GaN, Cd-B pair (Cd_Ga–B_Ga), charge 0, spin 1/2, about C1 symmetry, nucleus: Cd with 4 N at 2.14 to 2.35 Å, part of the defect, 2.35 Å from the atom with the most spin by PBEsol on HSE06 geometries (remark: the isotropic part lacks core polarization) => Fermi contact coupling constant of ¹¹¹Cd 166 MHz, anisotropic ¹¹¹Cd hyperfine coupling constant b (A∥ = a + 2b) -27.0 MHz